Computed values

| Compound | System | Method | Remark | Result |
|---|---|---|---|---|
| O vacancy with 2 neighboring O replaced by 2 N, near the a-SiO2/a-InGaZnO4 interface | 1.2 Å from interface 2 on the amorphous InGaZnO4 side | HISS | one site in one model; includes a wider rearrangement of the stack; a lower structure may be missing; not checked against measurements | passivation reaction energy (exothermic negative), chemical potentials from N2 and O2 molecules, Fermi level at midgap of amorphous InGaZnO4 8.03 eV |
| O vacancy with 2 N in place of 2 O beside it near the interface of amorphous Al2O3 on bixbyite In2O3(001) | 0.0 Å away from interface 1, within the bixbyite In2O3 | HISS | one site in one model; includes a wider rearrangement of the stack; not checked against measurements | passivation reaction energy (negative if exothermic) exchanging atoms with N2 molecules and O2 molecules (Fermi level at mid-gap of bixbyite In2O3) 2.45 eV |
| O vacancy with 2 neighboring O replaced by 2 N, near the a-Al2O3/a-InGaZnO4 interface | 1.2 Å from interface 1 on the amorphous Al2O3 side | HISS | one site in one model; includes a wider rearrangement of the stack; a lower structure may be missing; the defect moves or rebonds away from this site; not checked against measurements | passivation reaction energy (exothermic negative), chemical potentials from N2 and O2 molecules, Fermi level at midgap of amorphous InGaZnO4 9.57 eV |